ZnIn4 [I4/m] by r2SCAN → abs(CQ) for In 5.92 MHz, highest-frequency In NQR line 0.977 MHz
Ba3Np2O7 [I4/mmm, tetragonal] by r²SCAN+U → maximum local spin magnetic moment μ_spin within a sphere 2.59 Bohr magnetons
MgSc3S4 [I4/mmm, tetragonal] by r2SCAN → formation energy per atom -1.96 eV atom⁻¹
CaAgW2O8 [P-1, triclinic] by r2SCAN → average Bader volume of Ag 16.2 Å³, average Bader volume of Ca 12.2 Å³, average Bader volume of W 9.1 Å³, average Bader volume of O 13.7 Å³